transition-state theory on optB88-vdW//r²SCAN+rVV10 (no better than guessing on published processes) gives the initial uptake of dicarbonyl(methylcyclopentadienyl)(nitrosyl)molybdenum with no inhibitor on bare W(110) versus amorphous Si3N4 with 4.3 NH2 and 4.3 NH per nm² (precursor at 10 Pa) (remark: r2SCAN+rVV10 missed its lab check on sticking probabilities; first steps on ideal surfaces, not a film's selectivity; one patch of a glass that a learned potential made; the slab has a lower form; this approach missed its lab check on selectivity; uptake on W(110) may be too high) a log10 of the uptake rate ratio of W(110) to Si3N4 at 150 °C of 9.8, a log10 of the uptake rate ratio of W(110) to Si3N4 at 250 °C of 9.0 and a log10 of the uptake rate ratio of W(110) to Si3N4 at 350 °C of 8.4.